Computed values

Within r²SCAN, the MgSc2O4 (100) surface (Fd-3m) (terminated by a half layer of Mg over Sc2O4) is found to have a surface formation energy of 1.37 J m⁻².
Within r²SCAN, the Ag2NiRhF8 (001) surface (P2/m) (terminated by a half layer of Ag over 2 F) is found to have a surface formation energy of 0.54 J m⁻².
Within r²SCAN, the MoSn2 (0001) surface (P6_222) (terminated by a half layer of Sn over Sn) is found to have a surface formation energy of 1.17 J m⁻².
the Fe10O11 (100) surface (P-1) (terminated by O over Fe and FeO) was studied in r²SCAN+U, where its surface formation energy equals 0.89 J m⁻².
the SnI2 (001) surface (C2/m) (terminated by a half layer of Sn over I) was studied in r²SCAN+rVV10, where its surface formation energy equals 0.24 J m⁻².
Within r²SCAN, the ErMg2 Laves phase (10-10) surface (terminated by a half layer of Mg over 2 Mg and Er2Mg) is found to have a surface formation energy of 1.01 J m⁻².
the MnBe2 (10-10) surface (P6_3/mmc) (terminated by a half layer of Be over 2 Be and Mn2Be) was studied in r²SCAN, where its surface formation energy equals 2.75 J m⁻².
Within r²SCAN, the TbPd2Si2 (101) surface (I4/mmm) (terminated by a half layer of Tb over Pd) is found to have a surface formation energy of 1.67 J m⁻².
the GdCuO2 (10-12) surface (P6_3/mmc) (terminated by a half layer of O over a half layer of O and CuO) was studied in r²SCAN, where its surface formation energy equals 1.09 J m⁻².
Within r²SCAN+rVV10, the (10-11) surface of CsYbS2 (R-3m) (ending in half a plane of Cs over S) is found to have a surface formation energy of 0.59 J m⁻².
Within r²SCAN, the RbK2TbV2O8 (0001) surface (P-3m1) (terminated by a half layer of Rb over O) is found to have a surface formation energy of 0.40 J m⁻².
Within r²SCAN+rVV10, the (110) surface of K3BP2 (C2/c) (ending in KP over K) is found to have a surface formation energy of 0.35 J m⁻².
the NiGeO3 (201) surface (Pmma) (terminated by O over O and O) was studied in r²SCAN+U, where its surface formation energy equals 0.51 J m⁻².
the TbIrGe2 (100) surface (Immm) (terminated by TbIrGe2 over TbIrGe2) was studied in r²SCAN, where its surface formation energy equals 1.54 J m⁻².
the C20H26O16Zn2 (1-10) surface (P-1) (terminated by O (out of ZnC3HO2) over H, C, O, ZnC3HO (out of ZnC3HO2) and CO) was studied in r²SCAN+rVV10, where its surface formation energy equals 0.27 J m⁻².
Within r²SCAN, the (100) surface of VRhZn (P4/nmm) (ending in half a plane of VRhZn over VRhZn) is found to have a surface formation energy of 2.38 J m⁻².